Within r2SCAN, the (110) surface plane of Heusler GaTaCo₂ is found to have a surface energy σ of 2.59 J m⁻².

Within HSE06, monoclinic Ga₂Mg₃Sr (C2/m) is found to have a calculated energy band gap of 0.00 eV.